a mean-field microkinetic model on optB88-vdW//rev-vdW-DF2 (worse than guessing on published processes) predicts that the Rh(C₂H₄)₂(acac)/Al(CH₃)₃ thermal ALD process for Rh on Rh(111) (doses: 10 Pa for 2 s then 100 Pa for 10 s, with 5 s purges, acac: acetylacetonate) (remark: this model missed its lab check; the model has no sink for the precursor's carbon, so any that stays limits growth; saturation is unsure, as dense layers rebuild the surface; no growth of Rh, with solid C favoured; that may be false, as this functional puts deposition too far uphill; not yet steady) has a net GPC (Rh, 100 °C) of 0.00 atoms/nm².
a mean-field microkinetic model on RPBE//rev-vdW-DF2 (worse than guessing on published processes) predicts that thermal ALD of RhSi on Si-terminated MnP-type RhSi(011) (axes b < a < c) from Rh(acac)(CO)2, then SiH3N(CH3)2 (doses: 10 Pa for 2 s then 100 Pa for 10 s, with 5 s purges, acac: acetylacetonate) (remark: this model missed its lab check; growth from the precursor alone may be false; the precursor already loosens a ligand as it lands; the model has no sink for the precursor's carbon, so any that stays limits growth; saturation is unsure, as dense layers rebuild the surface; no growth of RhSi, with solid SiO2 favoured; that may be false, as this functional puts deposition too far uphill) has a net GPC (Rh, 200 °C) of 0.00 atoms/nm² and a net GPC (Si, 200 °C) of 0.00 atoms/nm².